Simulation summary

When Y3Pd2Sn3 (P31m) is calculated with HSE, the density of states within about 0.4 eV of the Fermi level is 0.399 states/eV per atom. We ran r²SCAN on a Cl-on-O substitution (site 1 of 2) in paramelaconite (Cu4O3) (1 in 12) and found that its lattice constant a is 5.926 Å, its lattice constant c is 9.998 Å, its mean distance from the doped site to its 4 nearest neighbours is 2.158 Å and its change in volume per atom is 5.889 %.